DFT results

Q: What does LAK on r2SCAN geometries give for an O atom (bonded to 1 In and 2 Ga; 3.21 Å from the defect) at interstitial H (charge +1; as a hydroxyl; nearest metals Ga at 2.4 Å, Ga at 2.4 Å, Ga at 3.0 Å, Ga at 3.1 Å and In at 3.4 Å) in a-InGaO (In:Ga = 1:2) (remark: such values missed their lab check; a learned potential made the glass)?
A: The ¹⁷O quadrupolar coupling constant C_Q is 4.16 MHz.